{"compound": "orthorhombic ScCuO3", "space_group": "Pbcm", "system": "cell parameters taken from YCuO3", "method": "HSE", "calculated bandgap energy [eV]": 2.16}
{"compound": "CaSc2Pt3", "space_group": "P4/mmm", "system": "+3% uniaxial strain along [001], other dimensions held", "method": "GGA-PBEsol", "near-Fermi-level density of states (DOS, window half-width ≈ 0.2 eV) [states/eV per atom]": 0.539, "elastic strain energy [meV atom⁻¹]": 7.502, "uniaxial stress (tension positive) [GPa]": 4.540}
{"compound": "orthorhombic Ti3CoPd2Ge3", "space_group": "Amm2", "system": "under biaxial strain of +1% in the (001) plane", "method": "r2SCAN+rVV10", "near-Fermi-level density of states (DOS, window half-width ≈ 0.2 eV) [states/eV per atom]": 0.754}
{"compound": "tetragonal CaTeSe2", "space_group": "P4mm", "method": "GGA-PBEsol", "elastic modulus C11 [GPa]": 116.9, "elastic modulus C12 [GPa]": 55.05, "elastic modulus C13 [GPa]": 2.00, "elastic modulus C33 [GPa]": 78.53, "elastic modulus C44 [GPa]": -2.95}
{"compound": "monoclinic La2TaNbO8", "space_group": "C2", "system": "(100)-plane biaxial strain: +1.6%, cell clamped out of plane", "method": "PBE0", "calculated lowest direct bandgap [eV]": 6.355}
{"compound": "rhombohedral HgZnS2", "space_group": "R3m", "method": "PBEsol+D3(BJ)", "hole effective mass (harmonic mean over directions) [m_0]": 0.176}
{"compound": "tetragonal MnFe2PtNi2", "space_group": "P4mm", "system": "under biaxial strain of -1% in the (001) plane", "method": "PBEsol+DMFT", "largest local d moment surviving at long times in the paramagnet [μ_B]": 3.282, "largest equal-time local magnetic moment of any d shell [μ_B]": 3.501}
{"compound": "Hf6SnBi2", "space_group": "P-62m", "system": "-1.5% uniaxial strain along [0001]", "method": "HISS", "near-Fermi-level density of states (DOS, window half-width ≈ 0.2 eV) [states/eV per atom]": 0.278}